Calculated properties

Calculations on an excess electron self-trapped as a small polaron in CuAlGeS4 (I-4) with DFT-r2SCAN yield a polaron binding energy of 0.16 eV, a trap level below the conduction band edge of 0.77 eV, a distortion energy E_dist of 0.61 eV and a barrier height for site-to-site hopping of 0.16 eV.
With r2SCAN+rVV10, we obtain for a self-trapped electron in CrO3 (Ama2) a polaron binding energy of 0.25 eV, a trap level below the conduction band edge of 0.65 eV, a distortion energy E_dist of 0.40 eV and a barrier height for site-to-site hopping of 0.03 eV.
Calculations on a self-trapped electron in Ca5P8 (C2/m) with DFT-r2SCAN (remark: no self-trapped carrier was found) yield a polaron binding energy of 0.00 eV.
With r2SCAN+rVV10, we obtain for an excess electron self-trapped as a small polaron in DyAl3Cl12 (P3112) a polaron binding energy of 0.53 eV, a trap level below the conduction band edge of 1.14 eV and a distortion energy E_dist of 0.61 eV.
With r2SCAN+rVV10, we obtain for hole self-trapping in orthorhombic BiSbSe3 (Pnma) (remark: no self-trapped carrier was found) a polaron binding energy of 0.00 eV.
With DFT-r2SCAN, we obtain for hole self-trapping in kesterite Cu2ZnGeS4 (remark: no self-trapped carrier was found) a polaron binding energy of 0.00 eV.
With r2SCAN+rVV10, we obtain for an excess electron self-trapped as a small polaron in Te2SO7 (Pmn21) (remark: The perfect crystal gains by a distortion that a defect or a carrier set off in another calculation, so it is probably unstable at 0 K, and these numbers are for the undistorted form) a polaron binding energy of 1.14 eV, a trap level below the conduction band edge of 3.03 eV, a distortion energy E_dist of 1.89 eV and a barrier height for site-to-site hopping of 0.48 eV.
Calculations on a self-trapped hole in Li2Pt(IO3)6 (P3) with DFT-r2SCAN yield a polaron binding energy of 0.27 eV, a level energy relative to the VBM (E − E_VBM) of 0.84 eV, a distortion energy E_dist of 0.57 eV and a barrier height for site-to-site hopping of 0.11 eV.
Calculations on an excess electron self-trapped as a small polaron in alpha-Si3N4 with DFT-r2SCAN yield a polaron binding energy of 0.36 eV, a trap level below the conduction band edge of 2.12 eV and a distortion energy E_dist of 1.76 eV.
With DFT-r2SCAN, we obtain for an excess electron self-trapped as a small polaron in chalcopyrite AgGaSe2 (remark: no self-trapped carrier was found) a polaron binding energy of 0.00 eV.
With r2SCAN+rVV10, we obtain for hole self-trapping in cubic CsK2Sb (remark: no self-trapped carrier was found) a polaron binding energy of 0.00 eV.
With DFT-r2SCAN, we obtain for a self-trapped hole in MgZrN2 (I41/amd) (remark: no self-trapped carrier was found) a polaron binding energy of 0.00 eV.
With DFT-r2SCAN, we obtain for hole self-trapping in BaLa2PtO5 (P4/mbm) a polaron binding energy of 0.37 eV, a level energy relative to the VBM (E − E_VBM) of 1.04 eV, a distortion energy E_dist of 0.67 eV and a barrier height for site-to-site hopping of 0.17 eV.
Calculations on an excess electron self-trapped as a small polaron in chalcopyrite AgInSe2 with r2SCAN+rVV10 (remark: no self-trapped carrier was found) yield a polaron binding energy of 0.00 eV.
With DFT-r2SCAN, we obtain for hole self-trapping in antifluorite Be2C (remark: no self-trapped carrier was found) a polaron binding energy of 0.00 eV.
With DFT-r2SCAN, we obtain for hole self-trapping in half-Heusler YPtSb (remark: no self-trapped carrier was found) a polaron binding energy of 0.00 eV.
With r2SCAN+rVV10, we obtain for an excess electron self-trapped as a small polaron in cinnabar-type HgSe (remark: no self-trapped carrier was found) a polaron binding energy of 0.00 eV.
Calculations on hole self-trapping in ordered Cd0.8Zn0.2Te (R3m) with r2SCAN+rVV10 (remark: no self-trapped carrier was found) yield a polaron binding energy of 0.00 eV.
Calculations on a self-trapped hole in MgPSeS2 (C2/m) with r2SCAN+rVV10 (remark: no self-trapped carrier was found) yield a polaron binding energy of 0.00 eV.
With DFT-r2SCAN, we obtain for hole self-trapping in GaAl2P3 (Cc) (remark: no self-trapped carrier was found) a polaron binding energy of 0.00 eV.
With DFT-r2SCAN, we obtain for an excess electron self-trapped as a small polaron in BaZn3V2O8(OH)2 (R-3m) (remark: By its imaginary polar vibration the perfect crystal would distort at 0 K, and these numbers are for the undistorted form) a polaron binding energy of 0.83 eV, a trap level below the conduction band edge of 1.99 eV, a distortion energy E_dist of 1.13 eV and a barrier height for site-to-site hopping of 0.40 eV.
With r2SCAN+rVV10, we obtain for an excess electron self-trapped as a small polaron in InAlTe3 (Cc) (remark: no self-trapped carrier was found) a polaron binding energy of 0.00 eV.
With DFT-r2SCAN, we obtain for hole self-trapping in Cs(NH3)NH2 (Pnma) a polaron binding energy of 0.73 eV, a level energy relative to the VBM (E − E_VBM) of 1.66 eV, a distortion energy E_dist of 0.93 eV and a barrier height for site-to-site hopping of 0.06 eV.
With DFT-r2SCAN, we obtain for an excess electron self-trapped as a small polaron in Sr2GeO4 (Fddd) a polaron binding energy of 0.06 eV, a trap level below the conduction band edge of 2.33 eV and a distortion energy E_dist of 2.27 eV.